Computed values

formula & symmetry & method & result \\
\hline
C24H30Cd2N2O10 & P-1 & r2SCAN+rVV10 & electric field gradient V$_{zz}$ at N -6.92 ×10²¹ V/m²; (V$_{xx}$ − V$_{yy}$)/V$_{zz}$ at the N site 0.39; magnitude of C$_Q$(N) 3.42 MHz; N NQR frequency ν$_{NQR}$ (highest line) 2.90 MHz; electric field gradient V$_{zz}$ at Cd -5.85 ×10²¹ V/m²; (V$_{xx}$ − V$_{yy}$)/V$_{zz}$ at the Cd site 0.43 \\
Rb$_2$PbGeBr$_6$ & P2$_1$/c & r2SCAN+rVV10 & Ge 4s-band center vs. VBM (occupied states) -6.76 eV; n(Ge 4p) per atom summed over filled states 1.6; n(Br 4p) per atom summed over filled states 5.5; Br 4p-band center vs. VBM (occupied states) -2.61 eV \\
YTi2Zn9 & R-3m & r²SCAN & Y 4d partial density of states at the Fermi level per eV per Y atom 0.59; Ti 3d partial density of states at the Fermi level per eV per Ti atom 0.86; Zn 3d partial density of states at the Fermi level per eV per Zn atom 0.008 \\
Rb2MoI2Br4 & C2/m & r2SCAN+U+rVV10 & energy above the convex hull 74 meV atom⁻¹; density ρ 4.43 g cm⁻³; E$_{form}$ (SOC) -1.181 eV per atom \\
LiSrPu$_2$N$_4$ & Cmcm & r²SCAN & plasma frequency ω$_p$ 0.94 eV; root-mean-square Fermi velocity 1.58 ×10⁵ m/s; figure of merit ρ$_{0λ}$ 96.0 ×10⁻¹⁶ Ω m²; min. plasma freq. 0.13 eV; max. plasma freq. 1.20 eV; product of resistivity and electron mean free path along the most favourable axis 59.4 ×10⁻¹⁶ Ω m² \\
Mo2Zn2Al7 & C2/m & r²SCAN & n(Mo 4d) per atom summed over filled states 5.9; occupied Mo 4d band center relative to the Fermi level -2.51 eV; n(Zn 3d) per atom summed over filled states 9.9; occupied Zn 3d band center relative to the Fermi level -8.15 eV; n(Al 3p) per atom summed over filled states 2.2; occupied Al 3p band center relative to the Fermi level -4.17 eV \\
La$_2$ZnBi$_4$ & P-4m2 & r2SCAN+rVV10 & K$_0$ 57 GPa \\
Mg$_2$CdZn$_2$Te$_5$ & I-4m2 & r2SCAN+rVV10 & shear elastic modulus 16.7 GPa; E 44.4 GPa; transverse contraction ratio 0.33; density ρ 4.91 g cm⁻³; B 44.0 GPa; universal anisotropy 0.78 \\
parkerite-type Ni$_3$Bi$_2$Se$_2$ & - & r²SCAN & interband ε$_2$ at 3 eV 13; interband ε$_2$ at 5 eV 7.8 \\
Th(AsO4)F & C2/m & r²SCAN & electron mass parallel to the b-axis 1.2 m_e; effective electron mass along c* 1.2 m_e; m$_e$* along a 1.9 m_e \\
K$_5$Y$_2$Si$_4$O$_{13}$F & P2$_1$/m & r²SCAN & electric field gradient V$_{zz}$ at F 3.57 ×10²¹ V/m²; (V$_{xx}$ − V$_{yy}$)/V$_{zz}$ at the F site 0.15 \\
CsTl$_2$U$_3$S$_8$ & Cm & r2SCAN+rVV10 shifted to the HSE06 gap & static refractive index n(0) 2.55; high-frequency relative permittivity 6.51; refractive index at a wavelength of 589 nm 2.10; double refraction at long wavelengths 0.600; birefringence at a wavelength of 589 nm 1.325; lowest photon energy with direct absorption coefficient α$_{dir}$ ≥ 1 μm⁻¹ 1.56 eV \\